Computed values

ScNbO4 (P-4m2, tetragonal) by MACE-MPA-0 (machine-learned potential) (remark: without LO-TO splitting) => ω_max(Γ) 613 cm^-1
KH2N (P42/ncm, tetragonal) by optB88-vdW (remark: doubtful) => hole effective mass (harmonic mean over directions) 4.707 m_0
PdSi (P4/nmm, tetragonal) by GGA-PBE => density 7.704 g cm⁻³, average nearest-neighbor distance 2.468 Å, lattice parameter along the a axis 3.395 Å, unit-cell parameter c 5.030 Å, ⟨d_NN⟩ (Pd site, 10-fold coordination) 2.698 Å; vs measured: PdSi (MnP type, Pnma): density = 7.693 g/cm³ (X-ray density)
rutile (TiO2), (001)-plane biaxial strain: +3% by Buckingham (force field) => strain energy 24.07 meV/atom, ⟨σ_∥⟩ (tension positive) 12.12 GPa